Task: estimate the r2SCAN result for the polar Pca2₁ phase of HfO<sub>2</sub> with 6.25 cat.% K and compensating vacancies on 4.69% of O sites (fully relaxed, one Hf<sub>30</sub>K<sub>2</sub>O<sub>61</sub> special quasirandom structure (SQS), single-domain, x_1 along the long axis and x_3 along P, with P referenced to fluorite) (remark: not checked against measurements; the polar phase is strongly distorted).
Answer: second-order elastic constant C44 74 GPa, second-order elastic constant C55 71 GPa and second-order elastic constant C66 84 GPa

Task: estimate the r2SCAN+rVV10 result for the reaction W-O + HBr → W-Br + H-O of one molecule with one W-O bond in amorphous WO3 (at one 1.7 Å bond picked for a low transition state, with the attacked W bonded to 5 O, and the leaving O to 1 W) (remark: a learned potential made the glass; its cells are open ones, with large voids; rough, as the saddle's unstable mode wasn't resolved; the attacked bond doesn't fully break).
Answer: ZPE correction to the barrier measured from the separated reactants (free gas and empty glass) 0.02 eV